DFT results

When an adsorbed Au5 cluster on an α-cristobalite SiO2(101) slab with areal densities of 2.4 nm⁻² for OSi(CH3)3 and 2.4 nm⁻² for OH (most stable cluster geometry obtained, surface reaction not included) is calculated with rev-vdW-DF2 (remark: the same calculation in r2SCAN+rVV10 missed its lab check; may include a change of the surface itself; an atom lies within the surface; a cluster changed between flat and heaped in this method; the flat form isn't level), the binding energy per atom against isolated adatoms (positive if bound) is 1.47 eV, the energy to detach one atom as an isolated adatom is 1.35 eV, the energy per atom relative to the bulk metal is 1.44 eV, the binding energy per atom against free atoms (positive if bound) is 1.93 eV and the energy to split into adsorbed clusters of 3 and 2 atoms is 1.08 eV.

We ran GGA-PBEsol on a cluster of 4 Ni atoms on pristine, unpassivated wurtzite ZnO(10-10) (most stable cluster geometry obtained, surface reaction not included) (remark: the same calculation in r2SCAN+rVV10 missed its lab check; the intact adatom is only metastable; the flat form isn't level) and found that its binding energy per atom against isolated adatoms (positive if bound) is 0.87 eV.

We ran GGA-PBEsol on the Nb_n cluster (n = 4) adsorbed on a 1T-phase HfS2 monolayer (most stable cluster geometry obtained, surface reaction not included) (remark: the same calculation in r2SCAN+rVV10 missed its lab check; rests on an intact structure that is metastable against reacting with the surface) and found that its binding energy per atom against isolated adatoms (positive if bound) is 0.20 eV, its energy per atom relative to the bulk metal is 1.72 eV and its energy to split into adsorbed clusters of 2 and 2 atoms is 1.05 eV.

When a 3-atom Rh cluster on hydroxylated monoclinic HfO2(-111), with 2.3 terminal OH and 2.3 bridging OH per nm² (most stable cluster geometry obtained, surface reaction not included) is calculated with rev-vdW-DF2 (remark: the same calculation in r2SCAN+rVV10 missed its lab check; may include a change of the surface itself; rests on an intact structure that is metastable against reacting with the surface), the binding energy per atom against isolated adatoms (positive if bound) is 0.37 eV and the energy to detach one atom as an isolated adatom is 0.68 eV.

When a 6-atom Pd cluster on monolayer 1T-PtSe2 (lowest form found, unreacted with the surface) is calculated with GGA-PBEsol (remark: the same calculation in r2SCAN+rVV10 missed its lab check; rests on an intact structure that is metastable against reacting with the surface), the binding energy per atom against isolated adatoms (positive if bound) is 0.37 eV, the energy to detach one atom as an isolated adatom is 0.54 eV, the energy per atom relative to the bulk metal is 1.23 eV, the binding energy per atom against free atoms (positive if bound) is 3.21 eV, the energy to split into adsorbed clusters of 4 and 2 atoms is 0.83 eV and the energy to split into adsorbed clusters of 3 and 3 atoms is 0.80 eV.

We ran r2SCAN+rVV10 on a 3-atom Sn cluster on TiN(111) capped by 1 ML F occupying the N sites of the following layer (most stable cluster geometry obtained, surface reaction not included) (remark: this method missed its lab check; rests on an intact structure that is metastable against reacting with the surface; an idealized termination) and found that its binding energy per atom against isolated adatoms (positive if bound) is 1.63 eV and its energy to detach one atom as an isolated adatom is 2.79 eV.

When Rh(111)-supported Ta3 cluster (most stable cluster geometry obtained, surface reaction not included) is calculated with GGA-PBEsol (remark: the same calculation in r2SCAN+rVV10 missed its lab check), the binding energy per atom against isolated adatoms (positive if bound) is -0.28 eV, the energy to detach one atom as an isolated adatom is -0.40 eV, the energy per atom relative to the bulk metal is 0.51 eV and the binding energy per atom against free atoms (positive if bound) is 8.43 eV.

When a 4-atom Fe cluster on Cu(111) (lowest form found, unreacted with the surface) is calculated with RPBE (remark: the same calculation in r2SCAN+rVV10 missed its lab check), the binding energy per atom against isolated adatoms (positive if bound) is 0.72 eV, the energy to detach one atom as an isolated adatom is 1.03 eV, the energy per atom relative to the bulk metal is 1.19 eV, the binding energy per atom against free atoms (positive if bound) is 3.08 eV and the energy to split into adsorbed clusters of 2 and 2 atoms is 1.64 eV.

When Al(111)-supported Zn5 cluster (most stable cluster geometry obtained, surface reaction not included) is calculated with RPBE (remark: the same calculation in r2SCAN+rVV10 missed its lab check; a larger cell may hold a lower, longer shape), the binding energy per atom against isolated adatoms (positive if bound) is 0.21 eV, the energy to detach one atom as an isolated adatom is 0.28 eV, the energy per atom relative to the bulk metal is 0.11 eV, the binding energy per atom against free atoms (positive if bound) is 0.63 eV and the energy to split into adsorbed clusters of 3 and 2 atoms is 0.40 eV.

We ran GGA-PBEsol on a 3-atom Fe cluster on Si(111), with one CH3 on each top Si atom (lowest form found, unreacted with the surface) (remark: the same calculation in r2SCAN+rVV10 missed its lab check; may include a change of the surface itself; an atom lies within the surface; the lowest form lies wholly beneath the top layer; the flat form isn't level) and found that its binding energy per atom against isolated adatoms (positive if bound) is 0.32 eV and its energy to detach one atom as an isolated adatom is 0.72 eV.

When Re_6 cluster on the clean RuAl(110) surface (most stable cluster geometry obtained, surface reaction not included) is calculated with RPBE (remark: the same calculation in r2SCAN+rVV10 missed its lab check), the binding energy per atom against isolated adatoms (positive if bound) is 0.90 eV, the energy to detach one atom as an isolated adatom is 1.49 eV, the energy per atom relative to the bulk metal is 1.28 eV, the binding energy per atom against free atoms (positive if bound) is 5.77 eV, the energy to split into adsorbed clusters of 4 and 2 atoms is 1.40 eV and the energy to split into adsorbed clusters of 3 and 3 atoms is 2.56 eV.

When In_4 cluster on the clean InP(110) surface (most stable cluster geometry obtained, surface reaction not included) is calculated with rev-vdW-DF2 (remark: the same calculation in r2SCAN+rVV10 missed its lab check; the flat form isn't level), the binding energy per atom against isolated adatoms (positive if bound) is 0.29 eV, the energy to detach one atom as an isolated adatom is 0.51 eV, the binding energy per atom against free atoms (positive if bound) is 2.27 eV and the energy to split into adsorbed clusters of 2 and 2 atoms is 0.72 eV.

When an adsorbed Mg_6 cluster on the clean (001) surface of C54-type TiSi2 (most stable cluster geometry obtained, surface reaction not included) is calculated with r2SCAN+rVV10 (remark: this method missed its lab check; a larger cell may hold a lower, longer shape; rests on an intact structure that is metastable against reacting with the surface; the thin slab distorts; the surface is metastable, as it has a lower form), the binding energy per atom against isolated adatoms (positive if bound) is 0.49 eV, the energy to detach one atom as an isolated adatom is 0.60 eV, the energy per atom relative to the bulk metal is 0.08 eV, the binding energy per atom against free atoms (positive if bound) is 1.73 eV, the energy to split into adsorbed clusters of 4 and 2 atoms is 0.76 eV and the energy to split into adsorbed clusters of 3 and 3 atoms is 0.58 eV.

We ran RPBE on Nb5 cluster adsorbed on the bare theta-TaN(0001) surface with Ta termination (most stable cluster geometry obtained, surface reaction not included) (remark: the same calculation in r2SCAN+rVV10 missed its lab check) and found that its binding energy per atom against isolated adatoms (positive if bound) is 0.50 eV, its energy to detach one atom as an isolated adatom is 0.47 eV, its energy per atom relative to the bulk metal is 0.28 eV, its binding energy per atom against free atoms (positive if bound) is 6.10 eV and its energy to split into adsorbed clusters of 3 and 2 atoms is 0.34 eV.

When the Sb_n cluster (n = 3) adsorbed on a 1T-phase SnS2 monolayer (most stable cluster geometry obtained, surface reaction not included) is calculated with rev-vdW-DF2 (remark: the same calculation in r2SCAN+rVV10 missed its lab check), the binding energy per atom against isolated adatoms (positive if bound) is 0.88 eV, the energy to detach one atom as an isolated adatom is 1.74 eV and the binding energy per atom against free atoms (positive if bound) is 2.39 eV.

When a 6-atom Ta cluster on monolayer MoSe2 (lowest form found, unreacted with the surface) is calculated with rev-vdW-DF2 (remark: the same calculation in r2SCAN+rVV10 missed its lab check; rests on an intact structure that is metastable against reacting with the surface), the binding energy per atom against isolated adatoms (positive if bound) is 3.34 eV, the energy per atom relative to the bulk metal is 2.58 eV, the binding energy per atom against free atoms (positive if bound) is 5.68 eV, the energy to split into adsorbed clusters of 4 and 2 atoms is 6.37 eV and the energy to split into adsorbed clusters of 3 and 3 atoms is 5.74 eV.

When Al_2 cluster on the clean TiC(100) surface (most stable cluster geometry obtained, surface reaction not included) is calculated with GGA-PBEsol (remark: the same calculation in r2SCAN+rVV10 missed its lab check), the binding energy per atom against isolated adatoms (positive if bound) is 0.23 eV, the energy to detach one atom as an isolated adatom is 0.46 eV, the energy per atom relative to the bulk metal is 0.67 eV and the binding energy per atom against free atoms (positive if bound) is 3.14 eV.

We ran HSE06+D3(BJ)//r2SCAN+rVV10 on W_2 cluster on the clean GaN(10-10) surface (most stable cluster geometry obtained, surface reaction not included) (remark: the same calculation in r2SCAN+rVV10 missed its lab check; the intact adatom is only metastable; rests on an intact structure that is metastable against reacting with the surface) and found that its binding energy per atom against isolated adatoms (positive if bound) is 0.80 eV and its energy to detach one atom as an isolated adatom is 1.60 eV.

We ran GGA-PBEsol on a 2-atom Mo cluster on bare hexagonal La2O3(0001) (most stable cluster geometry obtained, surface reaction not included) (remark: the same calculation in r2SCAN+rVV10 missed its lab check) and found that its binding energy per atom against isolated adatoms (positive if bound) is 2.47 eV, its energy to detach one atom as an isolated adatom is 4.94 eV, its energy per atom relative to the bulk metal is 3.50 eV and its binding energy per atom against free atoms (positive if bound) is 3.62 eV.

We ran RPBE on a 5-atom Zn cluster on bare RuO2(110) (lowest form found, unreacted with the surface) (remark: the same calculation in r2SCAN+rVV10 missed its lab check; the slab's magnetism may be an artefact) and found that its binding energy per atom against isolated adatoms (positive if bound) is 0.32 eV, its energy to detach one atom as an isolated adatom is 0.28 eV, its energy per atom relative to the bulk metal is -0.09 eV, its binding energy per atom against free atoms (positive if bound) is 0.83 eV and its energy to split into adsorbed clusters of 3 and 2 atoms is -0.47 eV.

When Re_4 cluster on the clean MgO(100) surface (most stable cluster geometry obtained, surface reaction not included) is calculated with GGA-PBEsol (remark: the same calculation in r2SCAN+rVV10 missed its lab check), the binding energy per atom against isolated adatoms (positive if bound) is 3.58 eV, the energy to detach one atom as an isolated adatom is 5.69 eV, the energy per atom relative to the bulk metal is 3.96 eV, the binding energy per atom against free atoms (positive if bound) is 4.82 eV and the energy to split into adsorbed clusters of 2 and 2 atoms is 5.61 eV.

When Cu_6 on unpassivated Ge(100) p(2×2) (buckled-dimer reconstruction) (most stable cluster geometry obtained, surface reaction not included) is calculated with GGA-PBEsol (remark: the same calculation in r2SCAN+rVV10 missed its lab check; an atom lies within the surface; includes the cost of raising sunken adatoms to the surface; rests on an intact structure that is metastable against reacting with the surface), the binding energy per atom against isolated adatoms (positive if bound) is -0.17 eV.

When a 6-atom Nb cluster on monolayer WSe2 (lowest form found, unreacted with the surface) is calculated with HSE06+D3(BJ)//r2SCAN+rVV10 (remark: the same calculation in r2SCAN+rVV10 missed its lab check; the intact adatom is only metastable), the binding energy per atom against isolated adatoms (positive if bound) is 2.40 eV.

When Bi_4 on Ru(0001) with every fcc hollow filled by H (most stable cluster geometry obtained, surface reaction not included) is calculated with r2SCAN+rVV10 (remark: this method missed its lab check; includes the adatoms' reaction with the surface's H), the binding energy per atom against isolated adatoms (positive if bound) is -0.17 eV and the energy to detach one atom as an isolated adatom is -0.39 eV.

When Re_5 cluster on the clean ZrN(100) surface (most stable cluster geometry obtained, surface reaction not included) is calculated with r2SCAN+rVV10 (remark: this method missed its lab check), the binding energy per atom against isolated adatoms (positive if bound) is 1.73 eV, the energy to detach one atom as an isolated adatom is 2.66 eV, the energy per atom relative to the bulk metal is 2.02 eV, the binding energy per atom against free atoms (positive if bound) is 5.94 eV and the energy to split into adsorbed clusters of 3 and 2 atoms is 4.02 eV.

When a 2-atom Bi cluster on bare β-Si3N4(0001) (lowest form found, unreacted with the surface) is calculated with HSE06+D3(BJ)//r2SCAN+rVV10 (remark: the same calculation in r2SCAN+rVV10 missed its lab check; the surface is metastable, as it has a lower form), the binding energy per atom against isolated adatoms (positive if bound) is 0.67 eV, the energy to detach one atom as an isolated adatom is 1.34 eV and the binding energy per atom against free atoms (positive if bound) is 3.71 eV.

When Pt(111)-supported Ni5 cluster (most stable cluster geometry obtained, surface reaction not included) is calculated with RPBE (remark: the same calculation in r2SCAN+rVV10 missed its lab check), the binding energy per atom against isolated adatoms (positive if bound) is 0.25 eV, the energy to detach one atom as an isolated adatom is 0.49 eV, the energy per atom relative to the bulk metal is 0.49 eV, the binding energy per atom against free atoms (positive if bound) is 3.64 eV and the energy to split into adsorbed clusters of 3 and 2 atoms is 0.66 eV.

When Ti(0001)-supported Re6 cluster (most stable cluster geometry obtained, surface reaction not included) is calculated with GGA-PBEsol (remark: the same calculation in r2SCAN+rVV10 missed its lab check; includes a change of the slab's own moment; a larger cell may hold a lower, longer shape; the program warned about an electronic state; the slab's magnetism may be an artefact), the binding energy per atom against isolated adatoms (positive if bound) is 0.43 eV and the energy to detach one atom as an isolated adatom is 0.62 eV.

When a 2-atom In cluster on bare GaAs(110) (lowest form found, unreacted with the surface) is calculated with HSE06+D3(BJ)//r2SCAN+rVV10 (remark: the same calculation in r2SCAN+rVV10 missed its lab check; the flat form isn't level), the binding energy per atom against isolated adatoms (positive if bound) is 0.11 eV, the energy to detach one atom as an isolated adatom is 0.23 eV and the binding energy per atom against free atoms (positive if bound) is 2.24 eV.